Simulation summary

| compound | method | shortest Nb-N distance (centre to ligand) [Å] | longest Nb-N distance (centre to ligand) [Å] | intrinsic atomic orbital charge on the central Nb [e] | Bader charge on the central Nb [e] |
|---|---|---|---|---|---|
| gaseous Nb(NtBu)(NEtMe)3 | PBE0-D3(BJ) | 1.756 | 2.000 | 1.35 | 2.40 |